According to HSEsol, pyrite RuS2 (under 6 GPa) has a calculated smallest direct gap of 2.147 eV. Experiment gives RuS2 (Pa-3) at ambient pressure a smallest direct gap of 1.85 eV. At the HSE06@PBE level, WMo3S5Se3 (Pm) (+1% strain applied along the [010] axis) shows a calculated smallest direct gap of 1.749 eV. At the HSE06 level, Al3InN4 (P-43m) shows a calculated smallest direct gap of 3.699 eV. At the PBEsol level, GeSi2N4 (P21/m) (+1% biaxial strain in the (010) plane, other dimensions held) shows a calculated smallest direct gap of 3.518 eV. At the PBE level, cubic antiperovskite Na3OI shows a calculated smallest direct gap of 1.981 eV. According to HSE06, LiTaO3 (Cmcm) has a calculated smallest direct gap of 5.361 eV. In experiments on LiTaO3 (R3c), the smallest direct gap is 4.9 eV (298 K). At the PBE level, Pb4SSeTe2 (C2/m) shows a calculated smallest direct gap of 0.641 eV. According to GW (G₀W₀@PBE), 4H-SiC (P6_3mc) has a calculated smallest direct gap of 4.333 eV. When SiC (3C, F-43m) is measured, the smallest direct gap is 6.0 eV (298 K).